| formula | symmetry | system | functional | remark | result |
|---|---|---|---|---|---|
| tetragonal K3O(NO2) | I4cm | (110) surface plane, K termination above K2O2, from the bulk band edges | r²SCAN | - | conduction band minimum below the vacuum level 2.04 eV |
| polar orthorhombic HfO2 | - | interstitial F (F_{i}) diffusion, 1- charge state | RPA+ on r2SCAN's orbitals | this method missed its lab check | migration energy barrier in the [1 0 0] direction 0.84 eV |